Simulation summary

- Ba₅Sb₃O (space group I4/mcm): r²SCAN+rVV10 net spin moment 0.00 μ_B/atom
- Ac₃VN₅ (space group I4/mcm): r2SCAN net spin moment 0.11 μ_B/atom
- ScHf₂TiP₄ (space group P2/m): r2SCAN net spin moment 0.00 μ_B/atom
- LiCrP₂Se₆ (space group C2): r²SCAN+rVV10 net spin moment 0.30 μ_B/atom
- Gd₄PtSi₃ (space group Pm): r2SCAN net spin moment 3.77 μ_B/atom
- Eu₂RhCuIn₄ (space group Amm2): r2SCAN net spin moment 1.77 μ_B/atom
- HfCo₂Al₅ (space group I4/mmm): r2SCAN net spin moment 0.05 μ_B/atom
- RbK2Cu2F7 (space group I4/mmm): r²SCAN+U net spin moment 0.00 μ_B/atom
- K3ZnFe2F9 (space group C2): r²SCAN+U net spin moment 0.00 μ_B/atom
- Rb3Sr(PO4)2 (space group C2/m): r2SCAN net spin moment 0.07 μ_B/atom
- Y5Ag (space group P4/mmm): r2SCAN net spin moment 0.11 μ_B/atom
- TiNi₄Pd (space group F4̄3m): r2SCAN net spin moment 0.19 μ_B/atom
- Sc₂Zr₃C₄ (space group C2/m): r2SCAN net spin moment 0.06 μ_B/atom
- Ba₄U₃O₁₀ (space group C2): r²SCAN+U net spin moment 0.35 μ_B/atom
- ordered Ta₀.₅Nb₀.₅S₂ (space group Pm): r²SCAN+rVV10 net spin moment 0.00 μ_B/atom
- Ba₂FeMoO₆ (space group Immm): r²SCAN+U net spin moment 0.00 μ_B/atom [observed: Ba2FeMoO6 (double perovskite, Fm-3m): saturation moment per atom = 0.3 μB (polycrystal, high-field value, low temperature, SQUID magnetometry)]